First-principles data

rev-vdW-DF2 gives a vacancy of B in free-standing monolayer h-BN a stable defect charge q (E_F = midgap) of -1 e. dielectric-dependent range-separated hybrid r2SCAN predicts that S-site Sb in free-standing 2H-MoS2 single layer has a stable defect charge q (E_F = midgap) of -1 e, a maximum stable defect charge q_max of 1 e and a most negative stable charge state of -1 e. HSE predicts that substitutional O on the Se site in freestanding 1T-HfSe2 monolayer has a stable defect charge q (E_F = midgap) of 0.00 e and a q of the only stable charge state of 0.00 e. HSE gives S-site W in free-standing 2H-WS2 single layer a stable defect charge q (E_F = midgap) of 0.00 e, a maximum stable defect charge q_max of 1 e and a most negative stable charge state of -1 e. dielectric-dependent range-separated hybrid r2SCAN predicts that O on an inner site of S in free-standing monolayer TiS3 has a stable defect charge q (E_F = midgap) of 0.00 e and a q of the only stable charge state of 0.00 e. dielectric-dependent range-separated hybrid r2SCAN gives freestanding monolayer 2H-WSe2 with CO at the Se site a stable defect charge q (E_F = midgap) of 0.00 e, a maximum stable defect charge q_max of 1 e and a most negative stable charge state of -1 e. r2SCAN+rVV10 gives single Y adatom on a freestanding 1T-SnS2 monolayer (remark: a further charge may be stable) a stable defect charge q (E_F = midgap) of 1 e. dielectric-dependent range-separated hybrid r2SCAN gives substitutional Ti on the Hf site in freestanding 1T-HfS2 monolayer (remark: a charge is only barely stable) a stable defect charge q (E_F = midgap) of 0.00 e, a maximum stable defect charge q_max of 2 e and a most negative stable charge state of -2 e.